Calculated properties

Crystal  Space group  System  Functional  Remark  Result
gas-phase oxidative addition Ir(EtCp)(CO) + HCl → IrH(EtCp)Cl(CO)  -  -  PBE0-D3(BJ)//ωB97X-D3(BJ)  the same calculation in ωB97M-V missed its lab check on transition metals' reaction enthalpies; strong spin-orbit coupling is left out  enthalpy of reaction at 298 K -242.9 kJ mol⁻¹
ferroelectric lithium metaniobate  #161  Ag$_{\mathrm{i}}$  G0W0 from r2SCAN + r2SCAN relaxation energies  a lower state may be missing; less sure for a partly filled d or f shell; an unsure finite-size correction; a charge may not be stable; the host's gap is unsure; the guest may have taken a host atom's site; not converged with the cell's size; not checked against measurements  trap level E$_t$ − E$_v$ (5+/4+) 0.94 eV
short-circuited VN(001)/wurtzite Al$_{0.67}$Sc$_{0.33}$N(0001)/VN(001) capacitor  -  film thickness 8 cation layers, ordered zigzag chains of the minor cation, B1-VN constrained to the film's in-plane lattice, abrupt junctions, one domain, polarization towards the junction considered  r2SCAN+rVV10  not checked against measurements  d$_{int}$ (last cation plane of the film to first plane of the electrode) 2.33 Å; electrode rumpling (first atomic layer) 0.69 Å; Bader charge summed over the near half of the electrode, per interface area -3.88 e/nm²; mean Bader charge q$_{Bader}$ of the film's outermost N -2.23 e; max. height of film N above the film's terminating cation layer -0.38 Å
structural model 3 of SiO$_2$ on (001)-oriented Si  -  Si atom (bonded to 4 Si at 2.39 to 2.56 Å; 1.9 Å from the defect's centre; 3.5 Å into the Si from the interface) at a Si vacancy with added H (charge +1; 3.1 Å into the Si from the interface) in a stack  HSE06 ΔSCF  atoms' shifts narrowly missed their lab check; one small model of the interface; atoms move off their sites; the frozen core made Si's shifts 12% too large in test molecules  BE(Si 2p) − mean BE(Si 2p inside defect-free Si) 0.49 eV
AlN with dual cation substitution by Be (4.17%) and Ti (4.17%) in the layered-hexagonal (h-BN-type) phase, layers held planar  -  no applied stress, one SQS realization with cell contents Al$_{44}$Be$_2$Ti$_2$N$_{48}$  HSE06 on r2SCAN+rVV10 geometries  not checked against measurements  relative energy with respect to the wurtzite phase 191.8 meV per formula unit
amorphous In-Zn oxide (In:Zn = 1:5)  -  H atom (of a hydroxyl; nearest O at 1.002 and 1.60 Å; its O has Zn at 1.98 Å (which has 3 O), Zn at 2.02 Å (4 O), Zn at 2.34 Å (6 O)) at interstitial H (charge -1; as a hydroxyl; nearest metals Zn at 2.4 Å, Zn at 2.5 Å, Zn at 2.7 Å, Zn at 2.8 Å and Zn at 2.8 Å)  LAK on r2SCAN geometries  such values missed their lab check, which had only other elements; a learned potential made the glass; it may ionize in a larger cell; metals trap two of the electrons, and in HSE06 such forms are almost never as stable as charge +1  ²H quadrupole coupling constant C_Q 0.186 MHz; asymmetry parameter of the nuclear quadrupole interaction 0.07
zinc-blende gallium monoarsenide  #216  S$_{\mathrm{As}}$–Mg$_{\mathrm{Ga}}$, charge state 0  DFT-r2SCAN  such values missed their lab check; one k-point can split like atoms by about 0.3 eV  initial-state chemical shift of the As 3d binding energy with respect to the defect-free host, averaged over 3 atoms located 3.2 Å from the center of the defect -0.52 eV; initial-state chemical shift of the As 3d binding energy with respect to the defect-free host, averaged over 5 atoms located 4.1 Å from the center of the defect 0.08 eV; initial-state chemical shift of the As 3d binding energy with respect to the defect-free host, averaged over 3 atoms located 4.9 Å from the center of the defect 0.10 eV
Ta monomer on monolayer MoTe$_2$  -  -  DFT-PBEsol  the same calculation in r2SCAN+rVV10 missed its lab check on barriers; a closer site of lower spin may have been missed; the adatom is metastable, as it's lower once it enters or rearranges the surface; it may sink or react before it hops  lowest hopping diffusion barrier 0.680 eV
GaAlAs$_2$ (P-4m2) doped with beryllium to 3.4×10²⁰ cm⁻³ (3.12% of the aluminum sites)  -  atomically ordered alloy, neutral dopants on a regular lattice, r2SCAN cell of the dopant-free crystal, SOC off  TASK on r2SCAN geometries  the same calculation in HSE06 missed its lab check  hole conductivity effective mass 0.469 mₑ; unscreened free-carrier plasma energy 1.00 eV
non-crystalline In–Ga–Zn oxide with [In]:[Ga]:[Zn] = 4:1:1  -  O atom (bonded to 1 In, 1 Ga and 2 Zn; 3.15 Å from the defect) at interstitial H (charge -1; as a hydroxyl; nearest metals In at 2.5 Å, In at 2.5 Å, Zn at 2.5 Å, In at 2.8 Å and In at 3.0 Å)  DFT-r2SCAN  such values missed their lab check; a learned potential made the glass; metals trap two of the electrons, and in HSE06 such forms are almost never as stable as charge +1; includes a lasting rearrangement of the glass  ¹⁷O quadrupole coupling constant (C_Q) -1.33 MHz; asymmetry parameter of the nuclear quadrupole interaction 0.66
amorphous In-Ga-O with In:Ga = 1:1  -  O atom (neighbours Ga at 1.87 Å (which has 4 O), In at 2.00 Å (4 O), In at 2.25 Å (5 O); 2.16 Å from the defect) at an O vacancy (charge +2; the missing O was bonded to 3 In and 1 Ga; nearest metals In at 2.3 Å, Ga at 2.4 Å, In at 2.6 Å, In at 2.8 Å and In at 3.8 Å)  LAK with a full core hole on r2SCAN geometries  such values missed their lab check; a learned potential made the glass  O K-edge NEXAFS onset shift referenced to the same atom without the defect -0.97 eV; O K-edge XAS centroid shift vs. the same atom in the defect-free structure -0.37 eV
ordered ZnSe$_{0.25}$S$_{0.75}$  #215  Sb$_{\mathrm{Zn}}$, alloy with ordered site occupancies, growth conditions best suited to forming the defect, μ_Sb − μ_Sb(elemental) = 0 eV, μ_Zn − μ_Zn(elemental) = -1.23 eV  r2SCAN with HSE06 band edges  not checked against measurements  formation energy E$_f$ of the defect with charge +2 for a Fermi level at the top of the valence band -0.02 eV; formation energy E$_f$ of the defect with charge +1 for a Fermi level at the top of the valence band 0.35 eV; formation energy E$_f$ of the defect with charge 0 for a Fermi level at the top of the valence band 2.42 eV; formation energy E$_f$ of the defect with charge -1 for a Fermi level at the top of the valence band 5.13 eV; formation energy E$_f$ of the defect with charge -2 for a Fermi level at the top of the valence band 8.42 eV; formation energy E$_f$ of the defect with charge -3 for a Fermi level at the top of the valence band 11.95 eV
(001)-oriented SnF$_4$ surface  -  reaction Sn(tfac)3* + F* → Sn vacancy + SnF(tfac)3(g) (tfac = trifluoroacetylacetonate) at a top Sn atom (originally bonded to 6 F), surface area of 1.65 nm² per cell  RPBE//r2SCAN+rVV10  not checked against measurements; a state may be metastable; crowded by its periodic images  desorption energy of the volatile etch product -0.39 eV
hydroxylated anatase TiO$_2$(001) (4.7 terminal OH nm⁻²)  -  reaction O-H* + O-Ti(OtBu)3* → (O)2Ti(OtBu)2* + tBuOH (later ligand exchange; following O-H* + Ti(OtBu)4 → O-Ti(OtBu)3* + tBuOH; the grafted Ti is bonded to one O and one OH of the surface), A = 1.28 nm² per surface cell  ωB97M-V//r2SCAN+rVV10  r2SCAN+rVV10 missed its lab check on barriers; the path ends above the lowest product, and the step's own rise may be far lower  energetic span δE, max(E$_j$ − E$_i$) with state j after state i, desorption included 1.53 eV
gas-phase reaction Ru(C6H6) + Si(OH)(NH2)3 → RuH(OSi(NH2)3)(C6H6)  -  second reactant: a molecular model of a silanol on nitride; surface modeled: silicon nitride  ωB97X-D3(BJ)  the new group bends back onto the metal, which a surface may not allow  product Mayer bond order for the broken hydrogen–oxygen bond 0.00; Mayer's bond order for the new ruthenium-oxygen bond in the reaction product 0.53
SiF$_2$CH$_3$* on Si-terminated ZrSi$_2$(021) (c < a < b)  -  -  rev-vdW-DF2  this method missed its lab check  formation energy relative to CH$_4$(g), SiH$_4$(g), HF(g) and H$_2$(g) -3.35 eV
adsorbate-free 4H-SiC(11$\bar{2}$0) surface  -  Si atom (bonded to 3 C and Cl) of intact adsorbed SiMe3Cl, adsorbate coverage of 0.93 per nm²  r2SCAN ΔSCF on r2SCAN+rVV10 geometries  its lab check passed, but had no case like this; at best metastable, as a reacted form is lower; less sure, as electrons probably drifted into a level that the hole pulls down  Si 2p3/2 BE (vs. E$_{vac}$ of the adsorbate-free surface, one-point calibration to experiment) 107.16 eV; silicon 2p3/2 core-electron binding energy shift (ΔCEBE) from the same level in the substrate 1.62 eV; final-state relaxation term in BE(Si 2p3/2) − BE(substrate Si 2p3/2) 0.92 eV
monoclinic HfO2  P21/c  Sn on Hf's site next to Sn on Hf's site, charge -1, spin 1/2, about C1 symmetry, nucleus: Sn with 6 O at 2.03 to 2.21 Å, part of the defect, 4.0 Å from the atom with the most spin  PBEsol on HSE06 geometries  this charge is never the stable one; the isotropic part lacks core polarization  isotropic component of the tin-119 hyperfine tensor -1113 MHz; ¹¹⁹Sn dipolar hyperfine coupling T (A∥ = a$_{iso}$ + 2T) -7.04 MHz
interstitial oxygen in the subsurface region of stepped Ir(211)  -  oxygen overlayer of 15.1 atoms/nm² (11 per cell), most loosely bound atom at its most stable interstitial site 2.15–4.3 Å deep, others left adsorbed  RPBE on rescaled rev-vdW-DF2 geometries  the same calculation in rev-vdW-DF2 missed its lab check on pure metals  energy with respect to surface-adsorbed O 2.05 eV
wurtzite AlN  P63mc  S on N's site next to interstitial N, charge 0, Cs symmetry, local vibrational mode: the highest of 2, shared by the defect's S and N  DFT-r2SCAN  may lie within the host's longitudinal optical band  harmonic wavenumber 946 cm⁻¹; harmonic vibrational frequency (72-site supercell, single k-point) 939 cm⁻¹; localised-mode wavenumber in the harmonic approximation for ¹⁵N rather than ¹⁴N on the defect's N site 928 cm⁻¹; harmonic frequency with ³⁴S substituted for the defect's ³²S 939 cm⁻¹
titanium(III) nitride  #225  (112) surface plane, unreconstructed, vicinal to Ti-terminated (111), lowest-energy step-edge termination (PBEsol, midway chemical potentials), least-coordinated atom N with 3 neighbours, 1.3 excess N atoms per period relative to bulk and terraces  DFT-PBEsol  not checked against measurements  surface formation energy (chemical potentials midway between the pure elements' limits) 3.16 J/m²
α-aluminum(III) oxide  -  Mo$_{\mathrm{Al}}$, total spin moment of 3 μB in the 0 charge state and 2 μB in the -1 charge state  DFT-r2SCAN  the carrier changes its orbital on the way; such barriers missed their lab check, and real ones can be far lower  non-radiative electron-capture barrier by Marcus theory, starting from charge state 0 0.00 eV
amorphous Si3N4 with 4.3 NH2 and 4.3 NH per nm²  -  band of the Si-N stretch of NH bonded to Hf and Si (one mode per cell) at the reacting site after the step N-H* + Hf(NMe2)4 → N-Hf(NMe2)3* + HNMe2, 1.2 nm² cell  rev-vdW-DF2  not checked against measurements; one small patch, and a learned potential made the glass; the product may have lower forms  out-of-plane IR intensity per cell 67 km/mol
the aqueous cleavage of the Si-P bond of Si(OH)3-PH2 (a cluster model of phosphorus-doped silicon) by HF2⁻  -  3 further explicit waters, etchant at 1 mol/L, associative path  ωB97M-V/SMD//B3LYP-D4  this method missed its lab check  largest free energy barrier at 25 °C measured from the reactants or any preceding minimum 45.6 kJ mol⁻¹; log10 of the pseudo-first-order Eyring rate constant per bond in s⁻¹ at 25 °C and 1 mol/L etchant 4.8; common logarithm of the per-bond second-order rate constant k$_2$ in L mol⁻¹ s⁻¹ (Eyring theory, 25 °C, infinite dilution) 4.8
amorphous In-Zn-O with In:Zn = 2:1  -  Zn atom (bonded to 4 O; 2.84 Å from the defect) at an O vacancy holding two H (charge +2; as one H on metal and a hydroxyl; the missing O was bonded to 4 In; nearest metals In at 1.9 Å, In at 2.4 Å, In at 2.5 Å, In at 2.9 Å and Zn at 3.5 Å)  LAK on r2SCAN geometries  such values missed their lab check; a learned potential made the glass  electric quadrupole interaction constant C_Q(⁶⁷Zn) 23.7 MHz
a Si dangling bond (backed by two Si and one Ge) near the interface of HfO2/SiO2 on Si0.75Ge0.25(001) strained to Si  -  0.4 Å into the Si0.75Ge0.25 from interface 1, the upper (001) face of Si0.75Ge0.25 against SiO2, total charge 0, reaction: Si-H + HF → Si-F + H2  r2SCAN+rVV10 + transition-state theory with a kT/h prefactor  one path at one site in one model; not checked against measurements  base-10 logarithm of the zero-point-corrected forward rate in s⁻¹ at 125 °C -13.8; base-10 logarithm of the zero-point-corrected forward rate in s⁻¹ at 400 °C -2.7; log10 of the backward rate constant in s⁻¹, including ZPE correction, at 125 °C -18.0; log10 of the backward rate constant in s⁻¹, including ZPE correction, at 400 °C -5.1
amorphous In-Zn-O with In:Zn = 1:2  -  O atom (bonded to 1 In and 3 Zn; 3.42 Å from the defect) at an O vacancy with two H 4.1 and 4.2 Å away (charge 0; as two H on metals; the missing O was bonded to 4 In; the metals nearest to the vacant site are In at 2.3 Å, In at 2.6 Å, In at 2.6 Å, In at 2.8 Å and Zn at 3.0 Å)  LAK on r2SCAN geometries  such values missed their lab check; a learned potential made the glass  ¹⁷O quadrupole coupling constant (C_Q) 1.64 MHz
hydroxylated wurtzite ZnO(0001) surface with 5.6 OH per nm² in bridge sites  -  Cl atom (in Cl4Ta; bonded to Ta, and to Zn of the surface) of reacted TaCl5 (split into Cl4Ta (on O and Zn) and Cl (on Zn)), adsorbate coverage of 0.92 per nm²  r2SCAN ΔSCF on r2SCAN+rVV10 geometries  not checked against measurements; the slab has an unscreened polarization field; other products may be lower  Cl 2p3/2 CLS relative to gas-phase TaCl$_5$ (Cl bonded to Ta, averaged over 5 atoms) -4.17 eV; initial-state Cl 2p3/2 core-level shift vs. Cl bonded to Ta in gas-phase TaCl$_5$, averaged over 5 such atoms -3.05 eV; final-state (screening) contribution to the Cl 2p3/2 binding-energy shift relative to Cl bonded to Ta in gaseous TaCl$_5$, averaged over 5 such atoms -1.12 eV
a-SiO$_2$ with a low mass density  -  reaction Si-O + NH3 → Si-NH2 + H-O of one molecule with one Si-O bond, one site chosen for a low-lying TS, d(Si–O) = 1.63 Å, ∠Si–O–Si = 125°, 4 O on the attacked Si, 2 Si on the leaving O  r2SCAN+rVV10  this method missed its lab check on reaction energies; the glass is a bond-switching model  reaction Gibbs energy at 25 °C and 1 bar partial pressure of each gas 0.74 eV; reaction Gibbs energy at 400 °C and 1 bar partial pressure of each gas 1.35 eV; reaction Gibbs energy at 900 °C and 1 bar partial pressure of each gas 2.13 eV
ordinary Si-Si bond in the interfacial region of SiO$_2$ on relaxed Si$_{0.25}$Ge$_{0.75}$(001)  -  0.7 Å into the Si0.25Ge0.75 from interface 2, total charge 0, reaction: Si-Si + H2O → Si-OH + H-Si  r2SCAN+rVV10  one path at one site in one model; the bonds that change differ from those named; the reactants have a lower arrangement; not checked against measurements  initial-state energy, E$_{IS}$, with the lone neutral site and H$_2$O in the gas phase as the energy zero -0.18 eV
reaction SiH$_2$I$_2$* → SiHI$_2$* + H* on Si-terminated CoSi$_2$(111) precovered with 3.4 acac per nm²  -  1.49 nm² cell, acac: acetylacetonate  harmonic transition-state theory on rev-vdW-DF2  this method missed its lab check on clean surfaces' barriers; the surface itself rearranges; the layer rearranges into a lower form than its reference; the layer has a lower arrangement that the search missed; counts from the reactant's rearranged layer; the top may be too high, as its layer is in a higher form than the reactant's  log10 k$_f$(200 °C) in s⁻¹ -0.4; log10 k$_f$(300 °C) in s⁻¹ 1.9; log10 k$_f$(400 °C) in s⁻¹ 3.5
gas-phase dissociative electron attachment e⁻ + CoCp(CO)(thf) → CoCp(CO)⁻ + THF  -  thf: tetrahydrofuran  ωB97M-V//ωB97X-D3(BJ)  not checked against measurements; a ground state's spin is unsure; spin-contaminated  minimum energy thermochemically required for the reaction at 0 K -0.33 eV